Calculated properties

Compound  Method  E_v(HfSiO4) - E_v(AlGaN2) [eV]  E_c(HfSiO4) - E_c(AlGaN2) [eV]
I41/amd HfSiO4(110) on Pmc21 AlGaN2(100) [wurtzite (11-20)]  r²SCAN+rVV10 with HSE06 band edges  -2.51  0.388